Computed values

[r2SCAN+rVV10] dimer-reconstructed Si(100)-(2×1) surface with each dimer atom capped by one Cl, etch step (*Si)2SiCl2 + HCl(g) → (*Si)SiCl3 + *SiH (HCl breaking the Si-Si back bond; once the site has reacted with 1 HCl), surface unit cell of 1.18 nm² (remark: not checked against measurements; includes the strain of a crowded layer): adsorption energy E_ads prior to reaction, with negative values for exothermic adsorption = -0.19 eV, ΔE_rxn (separated reactants → product) = -0.63 eV